First-principles data

A Ti-on-Al antisite (Ti_Al) in orthorhombic Al₂Ti [Cmmm] (the 2b Al site, with the a axis shorter than b) was studied in RPBE (remark: it's magnetic in only some functionals), where its on-site magnetic moment of the Ti point defect, component along the net moment of the supercell equals 0.00 μB.
A substitutional Ti impurity (Ti_Ag) in cubic Ag (elemental silver) [Fm-3m] was studied in RPBE (remark: it's magnetic in only some functionals), where its on-site magnetic moment of the Ti point defect, component along the net moment of the supercell equals 1.32 μB.
Within RPBE, Ti on Co's site in CoSi [P213] (remark: it's magnetic in only some functionals) is found to have an on-site magnetic moment of the Ti point defect, component along the net moment of the supercell of 0.00 μB.